Pd₆Ag₅Bi in Cmmm
functional: HSEsol
theoretical energy gap: 0.00 eV

AgZnGa, (11-20) film, about 9 Å thick, with Au for the outermost Ag
functional: hybrid DFT (HSE06)
theoretical energy gap: 0.00 eV

Cd₃ZnSTe₃ in Amm2
functional: B3PW91
V/N: 31.3 Å^3/atom

Y2PdGa in Fm-3m, neutral Pd-on-Ga antisite, 32-atom cell
functional: r2SCAN+SOC
density of states within about 0.4 eV of the Fermi energy: 0.552 states/eV per atom

RuCoNi(010) slab in Pmm2, 8.9 Å film
functional: vdW-DF-cx
net spin moment: 0.56 Bohr magnetons per atom

ZnSe, Sn substitutional on Se (Sn_Se), 1 in 16
functional: DFT-PBEsol
net μ_spin per cell: 2 μ_B
largest local magnetic moment (spin contribution): 0.357 μ_B

Ga₄NPAs₂ in Amm2, neutral vacancy on the Ga sublattice (V_Ga) (next to 2 N), 32-atom cell
functional: DFT-PBEsol
density of states within about 0.4 eV of the Fermi energy: 0.295 states/eV per atom

HfTe₂ in P3̄m1, neutral vacancy on the Hf sublattice (V_Hf), under -2.4% of biaxial strain in the (0001) plane, 27-atom cell, Hf-rich
functional: rev-vdW-DF2
formation enthalpy: 4.00 eV

Cd₇ZnS₇Te in R3m, neutral vacancy on the Cd sublattice (V_Cd) (site 6 of 7), 48-atom cell, from the pure elements
functional: DFT-PBEsol
formation enthalpy: 3.55 eV

InGa₅Al₂N₈ in P4̄2m, neutral interstitial Al (Alᵢ), 32-atom cell, from the pure elements
functional: hybrid DFT (HSE06)
remark: doubtful: it includes the strain energy of another functional's geometry
formation enthalpy: 6.58 eV

Hg₂Zn₆S₅Se₃ in R3m, neutral Se-on-S antisite (Se_S) (site 1 of 5), 48-atom cell, from the pure elements
functional: DFT (r2SCAN)
formation enthalpy: 0.05 eV

CrIr3 in P63/mmc, neutral Ir-on-Cr antisite, 24-atom cell, Ir-rich
functional: DFT-PBEsol
formation enthalpy: 0.46 eV

Y6SbP2S3 in P-1, C substituting for S (site 2 of 2), 1 in 9
functional: DFT-PBEsol
ΔE_sub: 3.84 eV

Zr₂Ni₃Sn₂(112̄0) slab in R3m, 4.3 Å film
functional: HISS
theoretical energy gap: 0.00 eV

ordered AlP₀.₈Sb₀.₂ in Cm, neutral vacancy on the P sublattice (V_P) (site 3 of 4), 50-atom cell, from the pure elements
functional: DFT (LDA)
remark: doubtful: it includes the strain energy of another functional's geometry
formation enthalpy: 4.18 eV

Ag₄Cu₃Al in R3m
functional: EAM (force field)
single-crystal elastic constant C44: 31.09 GPa
Poisson's ratio (Hill): 0.364
polycrystalline P-wave velocity: 4.273 km/s
transverse acoustic velocity v_T in polycrystalline form: 1.975 km/s
θ_D^el: 266.6 K

BaTeSe in Imm2, neutral Se-on-Te antisite (Se_Te) (4-fold site), 36-atom cell
functional: rev-vdW-DF2
density of states within about 0.4 eV of the Fermi energy: 0.182 states/eV per atom

ordered Hf₀.₇₅Zr₀.₂₅Fe in P4/mmm, Os substitutional on Fe (Os_Fe) (next to 4 Hf and 4 Zr), 1 in 16
functional: DFT-PBEsol
ΔE_sub: -0.49 eV

EuGaGe in P6₃/mmc, neutral interstitial Eu (Euᵢ), 36-atom cell
functional: DFT (r2SCAN)
remark: doubtful
density of states within about 0.4 eV of the Fermi energy: 1.728 states/eV per atom

Hf₃Pt₂PdZnIn₂, (010) slab, about 13 Å thick ({10-10} on the underlying hexagonal axes), with Tl for the outermost In
functional: vdW-DF-cx
WF: 4.02 eV

NaZn₂InS₄ in Cm
functional: DFT-PBEsol
incompressibility: 46 GPa

VPt in P4/mmm, (101) surface, 11.0 Å film
functional: hybrid DFT (HSE06)
density of states within about 0.2 eV of the Fermi energy: 0.725 states/eV per atom

Pt₅S₂Se₆Te₂ in P1, Bi substitutional on Te (Bi_Te) (site 1 of 2), 1 in 4
functional: rev-vdW-DF2
remark: doubtful: it includes the strain energy of another functional's geometry
ΔE_sub: 0.41 eV

SrAu4As2 in P42/mnm, neutral Au-on-As antisite, 28-atom cell
functional: DFT (r2SCAN)
average outward breathing displacement of the defect's nearest neighbours: 0.057 Å
maximum host-atom displacement: 0.330 Å

La₆Ag₅Al(100) slab in Cmmm, 7.9 Å film
functional: DFT-PBEsol
WF: 3.10 eV

orthorhombic WO₃ in Pbcn
functional: DFT-PBEsol
heat of formation: -2.21 eV/atom
experimental value: WO3 (P21/c): formation enthalpy -201.4 kcal/mol

Ba2LaRhO6 in Fm-3m, Cl substituting for O, 1 in 18
functional: DFT (r2SCAN)
d_avg (doped site to nearest atom): 2.259 Å
relative change in mean atomic volume: 4.327 %

ScZr₂N₃(101̄0) slab in P3̄m1, 11.1 Å film
functional: hybrid DFT (HSE06)
WF: 4.05 eV

NbFe₂ in Fd3̄m
functional: hybrid DFT (HSE06)
density of states within about 0.4 eV of the Fermi energy: 0.600 states/eV per atom
spin polarization around the Fermi energy: 50.32 %
largest local magnetic moment (spin contribution): 3.035 μ_B

Ir₂Co₅(001) slab in C2/m, 11.2 Å film
functional: DFT (r2SCAN)
spin polarization around the Fermi energy: -63.36 %
largest local magnetic moment (spin contribution): 2.224 μ_B

Ba₂Fe₂OS₂F₂ in I4/mmm, neutral vacancy on the S sublattice (V_S), 36-atom cell, from the pure elements
functional: hybrid DFT (HSE06)
remark: doubtful: it includes the strain energy of another functional's geometry
formation enthalpy: 4.52 eV

LaN₂(010) slab in C2/c, 8.2 Å film
functional: hybrid DFT (HSE06)
remark: doubtful: it includes the strain energy of another functional's geometry
surface energy: 0.83 J m⁻²